DFT results

4H-SiC [P63mc], La on C's site, 4H polytype, hexagonal (h) C site, charge -1, La relaxed off the site, no free-carrier scattering, 1e20 defects/cm³, averaged over directions / HSE06 (partly with r2SCAN force constants) + T-matrix and Boltzmann transport (remark: the same calculation in r2SCAN missed its lab check on dopants that give free carriers; the defect's scattering is probably a little low; from a small supercell, whose images affect the defect strongly) / 200 K lattice thermal conductivity 167 W/m-K / 400 K lattice thermal conductivity 94.2 W/m-K / 600 K lattice thermal conductivity 71.1 W/m-K